Ta-site Au in amorphous Ni50Ta50, sample mean, one value per site
functional: RPBE on r2SCAN geometries
remark: not checked against measurements; a learned potential made the glass; only 2 sites gave a value; sites were chosen for an easy hop of the host's atom
vacancy binding energy, E_b, with a neighbouring Ta vacancy (positive if attractive): 0.10 eV
ΔE‡ for the hop into a neighboring Ta vacancy: 0.30 eV

Ta-site Pt in amorphous Ta75Si25, sample mean, one value per site
functional: r²SCAN
remark: not checked against measurements; a learned potential made the glass; sites were chosen for an easy hop of the host's atom
vacancy binding energy, E_b, with a neighbouring Ta vacancy (positive if attractive): 0.18 eV
ΔE‡ for the hop into a neighboring Ta vacancy: 0.97 eV
ΔQ relative to Ta self-diffusion (ΔE_m − E_b, vacancy mechanism, E_b > 0 for attraction): 0.31 eV

Ag on Ta's site in amorphous Ni50Ta50, mean over sites
functional: RPBE on r2SCAN geometries
remark: not checked against measurements; a learned potential made the glass; only 2 sites gave a value; sites were chosen for an easy hop of the host's atom
vacancy binding energy, E_b, with a neighbouring Ta vacancy (positive if attractive): 0.19 eV
ΔE‡ for the hop into a neighboring Ta vacancy: 0.15 eV

Ta-site Au in amorphous Ta50N32O18, sample mean, one value per site
functional: RPBE on r2SCAN geometries
remark: not checked against measurements; a learned potential made the glass; only 1 site gave a value; sites were chosen for an easy hop of the host's atom
vacancy binding energy, E_b, with a neighbouring Ta vacancy (positive if attractive): -0.63 eV